First-principles data

Q: What does LAK on r2SCAN geometries give for an O atom (bonded to 2 Ga and 2 Zn; 2.83 Å from the defect) at an O vacancy holding one H (charge +1; as H on metal; the missing O was bonded to 2 In, 1 Ga and 1 Zn; nearest metals In at 2.1 Å, Zn at 2.2 Å, Ga at 2.2 Å, In at 2.8 Å and Ga at 3.3 Å) in amorphous phase of InGaZnO$_4$ (3 K/ps quench) (remark: such values missed their lab check; a learned potential made the glass; includes a lasting rearrangement of the glass)?
A: The ¹⁷O quadrupole coupling C_Q (eQV_zz/h) is 2.92 MHz.